Relaxed structures from a DFT study of interstitial O near the interface of Hf0.5Zr0.5O2/SiO2 on Si(001)

They can include metastable forms and reference structures, such as a clean host or a free molecule. Learned potentials proposed many of the starting structures, and made any amorphous part.

A periodic cell (H4Hf17O131Si122Zr16, charge -1, net moment 1 μB), relaxed in HSE06:
290
Lattice="10.8885 0 0 0 10.8885 0 1.0861 -0.355 38.0228" pbc="T T T"
O 2.862 2.722 0.196
Si 4.031 3.855 0.305
O 8.327 8.113 0.256
Si 9.463 9.273 0.279
Si 1.597 1.727 0.433
Si 2.008 7.058 0.386
Si 4.116 9.393 0.445
Si 7.204 6.976 0.518
Si 7.507 1.8 0.589
Si 9.181 3.571 0.637
Si 2.833 0.053 1.632
Si 0.247 8.151 1.553
Si 8.485 0.018 1.728
Si 5.675 2.784 1.673
Si 3.026 5.463 1.729
Si 8.31 5.383 1.815
Si 5.639 8.194 1.768
Si 0.105 2.756 1.871
Si 4.279 1.375 2.989
Si 9.795 6.791 3.003
Si 1.538 9.525 3.008
Si 1.567 4.152 3.079
Si 4.347 6.794 3.138
Si 7.044 9.569 3.062
Si 9.789 1.285 3.205
Si 6.933 4.099 3.173
Si 5.636 0.02 4.391
Si 2.935 2.732 4.382
Si 8.356 2.697 4.444
Si 0.22 5.482 4.444
Si 2.919 8.181 4.39
Si 8.414 8.158 4.375
Si 5.65 5.459 4.544
Si 0.265 10.826 4.499
Si 1.616 1.36 5.79
Si 6.991 1.352 5.785
Si 4.26 4.068 5.807
Si 9.742 4.08 5.775
Si 1.578 6.834 5.783
Si 7.069 6.825 5.807
Si 4.294 9.53 5.765
Si 9.747 9.485 5.799
Si 8.373 -0.016 7.11
Si 0.222 2.714 7.128
Si 5.646 2.714 7.138
Si 2.92 5.459 7.132
Si 5.671 8.176 7.135
Si 2.96 0.002 7.157
Si 8.402 5.434 7.161
Si 0.217 8.144 7.163
Si 9.728 1.345 8.472
Si 4.327 1.357 8.519
Si 1.574 4.098 8.482
Si 7.011 4.064 8.494
Si 4.308 6.79 8.488
Si 9.758 6.789 8.531
Si 1.584 9.509 8.497
Si 7.043 9.528 8.495
Si 11.066 -0.042 9.819
Si 8.357 2.687 9.847
Si 2.967 2.766 9.821
Si 5.71 -0.001 9.857
Si 5.662 5.425 9.855
Si 11.111 5.421 9.873
Si 2.965 8.158 9.852
Si 8.379 8.155 9.866
Si 1.576 1.361 11.052
Si 9.698 4.067 11.184
Si 1.599 6.792 11.206
Si 7.008 6.791 11.213
Si 4.381 9.503 11.187
Si 7.038 1.331 11.277
Si 4.331 4.077 11.26
Si 9.715 9.514 11.253
Si 2.994 0.067 12.362
Si 11.071 2.631 12.41
Si 5.689 2.699 12.645
Si 8.36 5.442 12.569
Si 2.98 5.481 12.589
Si 5.705 8.145 12.63
Si 11.118 8.146 12.556
Si 8.337 -0.07 12.685
Si 1.543 4.006 13.69
Si 1.699 9.581 13.683
Si 4.29 1.275 13.911
Si 9.796 1.299 13.899
Si 9.751 6.798 13.932
Si 7.037 4.086 14.007
Si 4.283 6.862 14.035
Si 7.024 9.445 14.156
Si 2.63 2.476 15.046
Si 0.574 0.142 15.098
Si 10.957 5.153 15.052
Si 8.745 2.935 15.178
Si 3.293 8.72 15.156
Si 5.099 10.356 15.212
Si 5.88 5.707 15.315
Si 8.263 7.814 15.485
O 1.573 1.344 15.57
O 9.856 4.059 15.631
O 7.072 6.737 15.725
H 0.852 5.77 16.141
O 3.068 3.309 16.362
O 11.178 10.147 16.447
O 8.203 2.174 16.508
H 5.357 -0.105 16.616
O 2.471 8.556 16.587
O 5.207 5.312 16.734
O 8.895 8.029 16.988
Si 1.274 9.285 17.431
Si 2.63 3.343 17.925
Si 7.943 2.655 18.038
O 6.55 3.48 17.981
O 1.126 3.975 18.046
O 10.058 5.866 17.996
Si 5.379 4.577 18.16
Si 9.807 7.45 18.222
O 11.242 8.186 18.159
O 2.673 1.839 18.466
O 9.318 3.418 18.479
O 1.966 10.224 18.524
O 3.88 4.131 18.605
Si 10.567 4.461 18.649
O 7.611 1.398 18.957
O 5.954 5.527 19.331
Si 2.058 0.689 19.402
O 9.109 7.698 19.68
O 11.45 1.206 19.795
O 6.733 10.013 19.972
O 10.831 4.715 20.212
Si 7.6 0.471 20.281
O 9.189 0.175 20.549
O 2.923 0.416 20.713
Si 6.49 5.126 20.82
O 7.982 4.541 20.936
Si 10.474 0.994 21.052
Si 9.263 7.963 21.291
Hf 6.042 8.681 21.272
O 5.587 3.979 21.517
O 6.504 6.589 21.532
O 7.099 1.198 21.618
O 3.199 2.997 21.663
O 3.878 5.734 21.697
O 10.414 8.953 21.662
O 10.076 2.389 21.837
Zr 9.773 4.467 21.796
O 1.781 7.835 22.04
O 7.902 8.52 22.047
O 4.251 8.128 22.081
Si 4.117 4.183 22.171
O 9.409 6.567 22.156
O 11.302 0.348 22.302
Hf 2.998 1.165 22.549
Si 3.044 6.946 22.474
O 5.704 10.073 22.607
O 2.052 5.474 22.764
Zr 0.883 9.241 23.071
O 2.754 10.065 23.285
O 10.991 4.67 23.408
Zr 7.572 6.647 23.426
Hf 6.605 0.835 23.509
O 4.805 1.674 23.464
O 1.623 2.193 23.559
Hf 10.517 1.706 23.944
O 3.951 4.221 23.875
O 6.416 4.996 23.871
O 8.46 2.058 24.02
O 8.746 5.012 24.11
Zr 4.485 9.127 24.055
O 3.395 7.133 24.159
O 5.916 7.57 24.182
Hf 1.837 4.078 24.353
O 11.541 7.91 24.635
O 10.706 -0.065 24.791
Zr 10.344 6.161 24.823
O 8.717 7.576 24.858
O 6.073 10.247 24.99
Zr 7.489 3.649 25.099
Hf 5.032 5.884 25.072
O 3.398 0.574 25.261
O 6.498 1.776 25.434
O 11.023 3.051 25.392
Zr 4.42 2.248 25.574
O 1.275 5.605 25.616
O 2.67 3.155 26.04
O 3.661 8.885 26.014
O 5.571 4.072 26.079
Hf 2.161 7.426 26.087
O 6.667 6.332 26.39
O 3.72 6.076 26.588
O 8.576 9.864 26.56
O 9.712 6.09 26.689
Zr 6.75 -0.165 26.821
Hf 10.504 10.546 26.814
Hf 8.248 7.682 26.858
O 1.221 9.193 26.934
O 7.956 3.807 27.006
Zr 3.006 10.579 26.973
O 1.412 0.85 27.087
O 9.896 1.542 27.183
Hf 0.904 2.782 27.274
O 4.727 1.003 27.365
O 6.51 8.879 27.643
Zr 6.453 4.982 27.965
O 1.897 6.986 28.138
O 9.902 7.997 28.124
O 7.229 1.231 28.224
O 10.342 4.008 28.306
Hf 8.838 2.585 28.48
O 2.187 3.859 28.467
O 4.848 3.788 28.614
Zr 3.321 5.554 28.594
O 7.962 6.25 28.636
Hf 9.891 5.944 28.832
O 5.162 6.497 28.926
O 10.568 10.401 28.945
O 2.711 9.748 28.993
Zr 11.663 8.596 29.051
Zr 5.541 1.972 29.216
O 0.855 1.957 29.518
O 7.241 3.527 29.5
Hf 5.754 8.399 29.475
O 5.352 10.504 29.674
O 3.694 1.55 29.963
O 11.017 7.003 30.209
Hf 2.332 3.024 30.315
O 9.183 1.918 30.377
O 2.879 5.171 30.5
O 7.354 8.277 30.488
Hf 3.575 10.411 30.594
Zr 10.834 0.54 30.663
O 9.501 4.697 30.876
O 4.415 8.539 31.013
O 11.731 9.418 30.987
O 5.809 2.536 31.342
Zr 7.867 3.283 31.489
O 1.948 0.896 31.705
O 1.034 3.745 31.773
Si 7.686 8.478 32.047
Si 10.549 4.544 32.078
O 3.478 3.425 32.181
O 7.051 4.988 32.202
Hf 11.129 7.912 32.218
O 9.144 7.925 32.321
O 9.85 0.173 32.399
O 2.371 7.269 32.368
O 7.432 10.024 32.425
Si 4.805 2.64 32.614
Zr 2.481 5.237 32.561
O 11.197 5.868 32.724
O 7.776 1.776 32.773
O 3.198 9.886 32.805
O 6.497 7.658 32.885
Si 8.381 0.312 33.033
O 4.239 1.169 33.022
Hf 4.042 8.009 33.044
Si 2.732 0.519 33.088
O 4.726 6.016 33.081
O 9.781 3.632 33.215
Si 6.369 6.008 33.211
O 5.409 3.351 33.959
O 11.177 8.744 34.038
O 1.912 0.823 34.416
O 2.418 5.269 34.53
O 7.186 5.892 34.625
O 8.243 0.11 34.659
Si 9.987 3.473 34.856
O 3.41 7.687 34.93
O 11.507 2.917 35.226
O 8.803 2.538 35.4
O 9.626 4.938 35.43
O 9.261 7.492 35.378
O 3.477 2.567 35.469
Si 5.1 2.827 35.477
Si 2.446 6.523 35.54
Si 10.753 8.173 35.465
O 6.197 1.616 35.641
Si 1.951 1.978 35.553
Si 8.481 6.092 35.587
Si 7.807 1.283 35.668
O 11.833 7.042 35.871
O 5.426 3.824 36.735
O 10.788 9.255 36.717
O 1.874 1.27 37.017
O 2.88 5.934 37.001
O 7.854 6.029 37.089
O 8.139 0.811 37.173
H 10.755 3.643 37.336
H 5.854 9.606 37.26
O 4.117 7.907 38.011

A periodic cell (H4Hf17O131Si122Zr16, charge -2), relaxed in HSE06:
290
Lattice="10.8885 0 0 0 10.8885 0 1.0861 -0.355 38.0228" pbc="T T T"
O 3.041 8.257 -0.002
O 2.868 2.714 0.216
Si 4.033 3.852 0.308
O 8.333 8.105 0.28
Si 9.467 9.266 0.282
Si 1.598 1.721 0.43
Si 2.012 7.051 0.372
Si 4.125 9.387 0.45
Si 7.206 6.968 0.524
Si 7.509 1.79 0.576
Si 9.184 3.561 0.636
Si 2.836 0.045 1.633
Si 0.255 8.141 1.551
Si 8.486 0.013 1.726
Si 5.681 2.776 1.67
Si 3.025 5.458 1.728
Si 8.313 5.371 1.818
Si 5.644 8.185 1.776
Si 0.107 2.744 1.875
Si 4.286 1.365 2.989
Si 9.802 6.778 3.003
Si 1.544 9.513 3.01
Si 1.571 4.141 3.079
Si 4.348 6.783 3.141
Si 7.05 9.56 3.066
Si 9.791 1.273 3.207
Si 6.939 4.085 3.176
Si 5.641 0.009 4.394
Si 2.941 2.72 4.382
Si 0.225 5.468 4.447
Si 8.421 8.144 4.375
Si 2.924 8.168 4.396
Si 8.361 2.684 4.45
Si 5.654 5.445 4.544
Si 0.269 10.812 4.5
Si 1.623 1.346 5.79
Si 6.998 1.335 5.791
Si 4.266 4.053 5.809
Si 9.75 4.064 5.78
Si 1.584 6.817 5.788
Si 7.076 6.81 5.807
Si 4.302 9.516 5.769
Si 9.754 9.468 5.802
Si 8.379 -0.037 7.116
Si 0.231 2.696 7.132
Si 5.652 2.699 7.142
Si 2.927 5.442 7.138
Si 5.68 8.16 7.138
Si 2.967 -0.011 7.16
Si 8.408 5.418 7.164
Si 0.223 8.126 7.167
Si 4.335 1.342 8.524
Si 9.738 1.323 8.475
Si 7.019 4.046 8.497
Si 1.585 4.076 8.49
Si 4.317 6.773 8.492
Si 9.765 6.768 8.537
Si 1.592 9.492 8.498
Si 7.051 9.506 8.505
Si 11.077 -0.063 9.825
Si 2.977 2.745 9.835
Si 8.366 2.665 9.845
Si 5.715 -0.018 9.864
Si 5.67 5.406 9.86
Si 11.121 5.399 9.879
Si 2.974 8.143 9.853
Si 8.388 8.13 9.878
Si 1.588 1.333 11.065
Si 9.709 4.035 11.183
Si 1.611 6.775 11.207
Si 7.015 6.764 11.225
Si 4.383 9.489 11.196
Si 7.051 1.31 11.28
Si 4.344 4.061 11.27
Si 9.732 9.487 11.262
Si 2.994 0.038 12.394
Si 11.08 2.601 12.417
Si 8.371 5.4 12.57
Si 2.992 5.474 12.595
Si 5.708 8.132 12.63
Si 11.136 8.119 12.569
Si 8.352 -0.093 12.685
Si 5.704 2.678 12.65
Si 1.551 3.992 13.679
Si 1.709 9.542 13.73
Si 4.306 1.261 13.922
Si 9.818 1.256 13.91
Si 9.763 6.756 13.921
Si 7.061 4.044 14.022
Si 4.292 6.86 14.045
Si 7.038 9.423 14.151
Si 2.639 2.473 15.041
Si 0.591 0.111 15.146
Si 10.963 5.117 15.06
Si 8.765 2.872 15.203
Si 3.321 8.721 15.212
Si 5.131 10.349 15.223
Si 5.897 5.687 15.288
O 1.587 1.335 15.541
Si 8.282 7.784 15.463
O 9.871 4.012 15.627
O 7.089 6.711 15.713
H 0.866 5.736 16.142
O 3.023 3.308 16.362
O 8.27 2.06 16.52
O 11.248 10.189 16.543
H 5.406 -0.106 16.62
O 5.178 5.272 16.668
O 2.536 8.618 16.663
O 8.961 8.019 16.929
Si 1.328 9.309 17.537
O 6.551 3.406 17.815
Si 2.623 3.335 17.938
Si 7.937 2.595 18.032
O 10.078 5.848 17.974
O 1.124 3.972 18.091
Si 5.425 4.533 18.088
Si 9.832 7.435 18.2
O 11.276 8.17 18.169
O 2.628 1.831 18.488
O 9.291 3.4 18.453
O 3.946 4.049 18.561
Si 10.541 4.443 18.674
O 1.992 10.212 18.688
O 7.535 1.403 19.011
O 6.125 5.495 19.166
Si 2.064 0.727 19.516
O 9.073 7.698 19.606
O 11.441 1.181 19.889
O 6.663 10.009 20.103
O 10.714 4.681 20.238
Si 7.559 0.448 20.333
O 9.157 0.153 20.506
O 2.963 5.613 20.593
Si 6.47 5.156 20.734
O 2.953 0.649 20.841
O 4.188 8.031 20.994
Si 10.42 0.94 21.107
O 7.859 4.412 21.063
O 5.238 4.184 21.187
Si 9.252 7.945 21.22
O 6.525 6.614 21.424
Hf 5.955 8.749 21.488
O 10.544 8.78 21.517
Si 3.738 4.578 21.637
Si 3.161 6.936 21.564
O 7.117 1.161 21.697
O 10.079 2.346 21.906
Zr 9.726 4.425 21.889
O 7.963 8.564 22.024
O 9.329 6.527 22.061
O 1.854 7.618 22.115
O 2.878 3.36 22.191
O 11.085 0.185 22.373
O 3.903 5.89 22.691
O 5.259 10.279 22.671
Hf 3.196 1.055 22.771
Zr 0.89 9.093 23.046
O 11.296 4.831 23.193
O 2.689 9.989 23.289
Zr 7.572 6.687 23.35
O 4.901 1.95 23.505
Hf 6.567 0.857 23.584
O 1.642 1.874 23.693
O 5.846 7.804 23.674
O 6.447 5.06 23.851
Hf 10.477 1.545 23.979
O 8.869 4.904 23.977
O 8.435 1.988 24.051
Hf 1.85 3.866 24.27
Zr 4.417 9.304 24.413
O 3.819 4.189 24.489
O 3.467 7.506 24.536
O 11.532 7.871 24.65
O 10.655 -0.192 24.84
Hf 4.825 5.896 24.818
Zr 10.456 6.091 24.769
O 8.754 7.524 24.778
O 6.272 10.199 24.985
O 3.696 0.438 25.15
Zr 7.535 3.662 25.061
O 10.98 3.07 25.299
O 6.502 1.781 25.508
O 1.394 5.561 25.537
Zr 4.464 2.483 25.582
O 2.554 2.898 26.111
O 5.692 4.123 26.056
Hf 2.217 7.428 26.134
O 6.64 6.47 26.243
O 3.795 9.019 26.428
O 3.805 6.062 26.628
O 9.789 6.099 26.639
O 8.574 9.867 26.562
Hf 8.268 7.693 26.767
Hf 10.508 10.493 26.849
Zr 6.788 -0.145 26.856
O 1.345 0.819 27.04
O 8.007 3.874 26.956
O 1.238 9.181 26.959
Zr 3.056 -0.149 27.066
O 9.868 1.541 27.174
Hf 0.859 2.769 27.256
O 4.681 1.149 27.416
O 6.574 8.889 27.654
Zr 6.423 5.11 27.801
O 9.943 8.024 28.071
O 7.221 1.264 28.246
O 1.927 6.987 28.207
O 10.333 4.033 28.306
Hf 8.817 2.626 28.453
O 2.153 3.874 28.467
O 4.844 3.855 28.516
O 7.974 6.3 28.514
Zr 3.341 5.547 28.576
Hf 9.899 5.982 28.766
O 5.186 6.519 28.931
O 2.635 9.887 29.04
O 10.535 10.402 28.973
Zr 11.676 8.609 29.057
Zr 5.53 2.082 29.171
Hf 5.765 8.409 29.442
O 0.858 1.946 29.49
O 7.218 3.574 29.466
O 5.335 10.497 29.604
O 3.719 1.606 29.996
O 10.977 7.022 30.208
Hf 2.31 3.034 30.308
O 9.176 1.962 30.359
O 2.921 5.145 30.516
O 7.347 8.268 30.495
Hf 3.612 10.455 30.598
Zr 10.819 0.557 30.655
O 9.461 4.721 30.887
O 4.413 8.564 31.004
O 11.69 9.43 31.008
O 5.775 2.622 31.335
Zr 7.835 3.322 31.443
O 1.941 0.917 31.707
O 1 3.771 31.742
Si 7.661 8.504 32.048
Si 10.518 4.56 32.073
O 3.419 3.417 32.239
O 7.055 5.025 32.217
Hf 11.095 7.924 32.207
O 9.824 0.208 32.396
O 2.35 7.283 32.35
O 9.115 7.959 32.359
O 7.401 10.057 32.401
Zr 2.447 5.249 32.535
Si 4.783 2.671 32.614
O 7.742 1.812 32.75
O 11.172 5.879 32.727
O 3.198 9.906 32.814
O 6.476 7.691 32.902
Si 8.348 0.35 33.005
O 4.25 1.18 33.015
Hf 4.024 8.02 33.014
Si 2.734 0.54 33.081
O 4.718 6.033 33.084
O 9.787 3.64 33.23
Si 6.358 6.038 33.215
O 5.398 3.37 33.967
O 11.176 8.746 34.045
O 1.92 0.844 34.417
O 2.404 5.279 34.521
O 8.213 0.134 34.636
O 7.172 5.919 34.639
Si 9.984 3.485 34.858
O 3.399 7.703 34.923
O 11.502 2.927 35.25
O 8.804 2.548 35.417
O 9.615 4.945 35.447
O 9.259 7.5 35.404
O 3.474 2.583 35.495
Si 5.094 2.846 35.477
Si 2.445 6.532 35.522
Si 10.755 8.174 35.466
Si 1.949 1.991 35.554
Si 8.472 6.102 35.589
Si 7.799 1.297 35.659
O 6.192 1.638 35.659
O 11.834 7.049 35.892
O 5.42 3.836 36.746
O 10.785 9.257 36.727
O 1.875 1.273 37.02
O 2.889 5.936 36.989
O 7.848 6.031 37.099
O 8.138 0.804 37.164
H 10.769 3.644 37.345
H 5.869 9.601 37.27

A periodic cell (H4Hf17O131Si122Zr16, charge +1, net moment 1 μB), relaxed in HSE06:
290
Lattice="10.8885 0 0 0 10.8885 0 1.0861 -0.355 38.0228" pbc="T T T"
O 2.867 2.722 0.193
Si 4.042 3.846 0.29
O 8.335 8.109 0.253
Si 9.475 9.262 0.268
Si 1.605 1.722 0.417
Si 2.022 7.048 0.37
Si 4.124 9.39 0.434
Si 7.216 6.964 0.5
Si 7.521 1.793 0.572
Si 9.191 3.568 0.623
Si 2.84 0.049 1.634
Si 0.258 8.139 1.558
Si 8.491 0.012 1.726
Si 5.685 2.773 1.671
Si 3.035 5.455 1.73
Si 8.32 5.375 1.814
Si 5.648 8.186 1.758
Si 0.111 2.75 1.866
Si 4.283 1.372 2.986
Si 9.799 6.785 3.001
Si 1.541 9.523 3.006
Si 1.572 4.146 3.071
Si 4.352 6.793 3.132
Si 7.048 9.562 3.053
Si 9.792 1.282 3.201
Si 6.936 4.095 3.169
Si 5.641 0.017 4.396
Si 2.939 2.729 4.392
Si 2.923 8.18 4.398
Si 8.417 8.154 4.382
Si 8.359 2.696 4.453
Si 0.223 5.475 4.451
Si 5.651 5.455 4.548
Si 0.265 10.823 4.507
Si 6.992 1.349 5.789
Si 1.615 1.359 5.794
Si 4.261 4.069 5.813
Si 9.744 4.078 5.781
Si 1.579 6.83 5.786
Si 7.067 6.823 5.809
Si 4.297 9.531 5.768
Si 9.746 9.483 5.804
Si 8.371 -0.018 7.128
Si 0.222 2.713 7.146
Si 2.917 5.457 7.15
Si 5.671 8.177 7.15
Si 2.961 0.003 7.171
Si 5.646 2.714 7.153
Si 8.401 5.434 7.175
Si 0.216 8.142 7.176
Si 9.725 1.345 8.484
Si 4.322 1.363 8.532
Si 1.57 4.098 8.501
Si 7.011 4.065 8.506
Si 4.304 6.794 8.498
Si 9.755 6.789 8.544
Si 1.58 9.513 8.505
Si 7.036 9.531 8.511
Si 11.064 -0.039 9.842
Si 5.702 0.009 9.884
Si 8.357 2.689 9.872
Si 2.96 2.765 9.852
Si 5.656 5.426 9.872
Si 11.105 5.421 9.902
Si 2.958 8.164 9.87
Si 8.377 8.158 9.888
Si 1.567 1.36 11.085
Si 9.695 4.062 11.215
Si 1.594 6.801 11.223
Si 7 6.794 11.223
Si 4.363 9.516 11.205
Si 7.034 1.342 11.301
Si 4.327 4.082 11.28
Si 9.712 9.519 11.272
Si 2.974 0.068 12.419
Si 11.07 2.629 12.466
Si 8.341 5.438 12.594
Si 2.975 5.493 12.612
Si 11.111 8.148 12.586
Si 5.694 8.159 12.635
Si 8.336 -0.061 12.709
Si 5.684 2.712 12.68
Si 1.545 4.027 13.725
Si 1.677 9.574 13.743
Si 4.286 1.292 13.947
Si 9.731 6.795 13.939
Si 9.788 1.29 13.952
Si 4.275 6.892 14.04
Si 7.016 4.105 14.051
Si 7.006 9.456 14.154
Si 2.63 2.5 15.096
Si 10.943 5.165 15.082
Si 0.574 0.142 15.182
Si 8.729 2.942 15.218
Si 3.293 8.731 15.208
Si 5.1 10.371 15.242
Si 5.853 5.753 15.355
Si 8.245 7.834 15.477
O 1.562 1.37 15.572
O 9.854 4.058 15.658
O 7.066 6.753 15.785
H 0.846 5.793 16.158
O 8.168 2.19 16.547
O 3.029 3.262 16.464
H 5.383 -0.1 16.643
O 11.276 10.223 16.589
O 5.081 5.412 16.743
O 2.505 8.559 16.655
O 8.937 8.138 16.932
Si 1.359 9.315 17.547
O 6.453 3.576 17.879
O 10.014 5.95 17.934
Si 7.832 2.746 18.037
Si 2.534 3.36 18.007
O 1.029 4.004 18.072
Si 5.275 4.647 18.155
Si 9.799 7.537 18.189
O 11.254 8.246 18.236
O 9.186 3.533 18.493
Si 10.469 4.548 18.635
O 2.154 10.19 18.649
O 2.515 1.902 18.668
O 3.797 4.173 18.654
O 7.4 1.55 19.004
O 5.895 5.575 19.323
Si 2.06 0.646 19.566
O 9.013 7.779 19.605
O 11.375 0.827 19.895
O 6.414 10.104 19.924
Si 7.388 0.493 20.216
O 10.707 4.863 20.186
O 8.942 -0.012 20.288
O 2.901 0.586 20.93
Si 6.335 5.271 20.855
Si 10.199 0.72 20.956
O 7.798 4.687 21.16
Si 9.193 8.102 21.192
O 9.639 2.301 21.273
Hf 5.911 8.858 21.351
O 5.258 4.22 21.496
O 6.295 6.755 21.523
O 10.419 9.024 21.505
O 7.056 1.129 21.649
O 3.224 5.801 21.741
Zr 9.732 4.632 21.829
O 4.081 8.286 21.964
O 7.833 8.671 21.98
O 9.332 6.722 22.095
O 2.839 3.185 22.248
O 1.501 7.723 22.247
O 10.487 2.789 22.332
Si 3.87 4.414 22.268
O 10.683 0.327 22.446
Si 2.967 7.22 22.456
O 5.32 10.334 22.635
Hf 3.139 1.077 22.844
O 11.331 4.992 23.211
Zr 11.524 9.278 23.186
O 2.503 10.018 23.334
Zr 7.578 6.71 23.353
Hf 6.571 0.883 23.566
O 4.896 1.992 23.615
O 1.572 1.812 23.804
O 3.829 4.644 23.919
O 6.468 5.089 23.864
O 8.404 2.02 23.998
O 8.858 4.955 23.96
Hf 10.42 1.563 24.134
O 3.323 7.246 24.121
O 5.86 7.671 24.083
Hf 1.809 3.872 24.213
Zr 4.4 9.243 24.183
O 11.464 7.882 24.746
Zr 10.435 6.086 24.798
O 8.707 7.506 24.831
O 10.681 10.598 24.844
O 6.243 10.197 24.922
Zr 7.511 3.672 25.041
Hf 5.033 5.978 25.039
O 3.714 0.363 25.101
O 11.002 3.168 25.325
O 6.582 1.729 25.559
O 1.386 5.524 25.551
Zr 4.543 2.257 25.758
O 2.704 3.053 25.945
O 5.594 4.069 25.965
Hf 2.148 7.353 26.088
O 3.701 8.82 26.096
O 6.699 6.32 26.377
O 3.775 6.091 26.585
O 8.611 9.794 26.587
O 9.773 6.051 26.68
Zr 6.811 -0.214 26.801
Hf 8.298 7.626 26.841
O 1.457 0.823 26.933
O 7.993 3.785 26.944
Hf 10.526 10.446 26.876
O 9.93 1.501 27.046
O 1.28 9.156 26.964
Zr 3.018 10.519 26.976
Hf 0.951 2.77 27.219
O 4.711 0.932 27.384
O 6.52 8.838 27.624
Zr 6.509 4.962 27.935
O 1.913 6.917 28.138
O 9.971 7.979 28.105
O 7.276 1.174 28.221
O 10.389 3.954 28.262
Hf 8.88 2.53 28.424
O 2.262 3.803 28.399
O 4.926 3.697 28.498
Zr 3.371 5.515 28.567
O 8.023 6.212 28.611
Hf 9.955 5.902 28.812
O 5.219 6.433 28.924
O 2.774 9.754 28.959
O 10.618 10.376 28.954
Zr 0.83 8.547 29.067
Zr 5.615 1.922 29.251
O 0.921 1.908 29.438
O 7.312 3.492 29.459
Hf 5.793 8.361 29.461
O 5.418 10.495 29.695
O 3.752 1.536 29.962
O 11.06 6.968 30.201
O 9.255 1.898 30.321
Hf 2.368 2.99 30.283
O 2.917 5.117 30.456
O 7.397 8.244 30.462
Hf 3.633 10.396 30.589
Zr 10.893 0.528 30.664
O 9.557 4.678 30.837
O 4.439 8.509 30.977
O 0.9 9.389 30.98
O 5.857 2.539 31.321
Zr 7.931 3.275 31.463
O 1.986 0.885 31.682
O 1.072 3.713 31.737
Si 7.729 8.451 32.024
Si 10.596 4.523 32.05
O 3.516 3.401 32.154
O 7.098 4.968 32.174
Hf 11.172 7.887 32.221
O 2.417 7.239 32.342
O 9.187 7.896 32.298
O 9.895 0.157 32.377
O 7.481 9.999 32.395
Zr 2.528 5.21 32.546
Si 4.846 2.626 32.595
O 7.823 1.754 32.718
O 11.246 5.84 32.705
O 3.24 9.87 32.777
O 6.533 7.635 32.855
Si 8.42 0.291 33.008
O 4.285 1.148 32.985
O 4.764 5.991 33.049
Hf 4.082 7.985 33.029
Si 2.775 0.504 33.07
O 9.81 3.616 33.178
Si 6.409 5.985 33.185
O 5.442 3.337 33.94
O 11.211 8.729 34.027
O 1.951 0.806 34.393
O 2.456 5.249 34.508
O 8.269 0.1 34.632
O 7.218 5.872 34.602
Si 10.015 3.457 34.825
O 3.445 7.663 34.905
O 11.534 2.9 35.195
O 8.827 2.526 35.365
O 3.506 2.55 35.447
O 9.657 4.922 35.398
O 9.291 7.476 35.363
Si 1.978 1.964 35.531
Si 5.128 2.813 35.459
Si 2.478 6.503 35.521
Si 10.782 8.155 35.454
Si 7.834 1.271 35.646
O 6.224 1.603 35.62
Si 8.511 6.074 35.566
O 11.864 7.023 35.849
O 5.446 3.807 36.722
O 10.815 9.234 36.708
O 1.893 1.263 36.997
O 2.908 5.921 36.986
O 7.886 6.009 37.07
O 8.166 0.806 37.153
H 5.857 9.607 37.249
H 10.766 3.643 37.323
O 4.121 7.906 38.007
